Calculated properties

When Ta3Te4Se2 in C2/m is calculated with r2SCAN+rVV10, the net magnetisation M of the isolated layer is 0.28 μB per formula unit, the monolayer thickness between outermost atomic centers is 3.95 Å, the bulk layer spacing d is 6.66 Å and the closest interlayer contact distance is 3.56 Å.